Calculated properties

r²SCAN+DMFT at 600 K with a fixed double counting, paramagnetic run on Hf2Nb2C3 (C2/m) finished: paramagnet's gap by DMFT = 0.0 eV, mass enhancement by DMFT = 1.05, electronic heat capacity coefficient γ by DMFT, per formula unit = 4.9 mJ/(mol K²), largest instantaneous local moment along one axis by DMFT = 1.66 μB, paramagnet's largest lasting local moment along one axis by DMFT = 0.06 μB